DFT results

Crystal, Space group, Theory, Remark, Adsorption energy of H less that of OH by RPBE [eV]
Ni2Ga3, P-3m1, RPBE, −0.31 eV on another face, -0.08